Simulation summary

Compound, Symmetry, Method, ΔH_mix relative to YCuO₂ (P63/mmc) and GaCuO₂ (P63/mmc) [meV/atom]
Y₃GaCu₄O₈, #12, DFT-r2SCAN, 72.74